First-principles data

SnSi5 in Imm2, orthorhombic, (010) face, 5.9-Å-thick slab passivated with hydrogen
functional: PW91
E_vac − E_CBM: 3.28 eV

zinc-blende GaAs in F-43m, (110) surface, 8.0 Å film
functional: WC
E_vac − E_CBM: 4.00 eV
experiment: electron affinity 4.07 eV (single crystal, (110) face, photoelectric threshold minus gap)

zinc-blende GaSb in F-43m, (110) surface, 6.4 Å film
functional: HSE
E_vac − E_CBM: 4.59 eV
experiment: electron affinity 4.06 eV (single crystal, (110) face, photoelectric threshold minus gap)

BiSbSe2Te in R-3m, rhombohedral, sheet, 3 monolayers
functional: rVV10
E_vac − E_CBM: 4.93 eV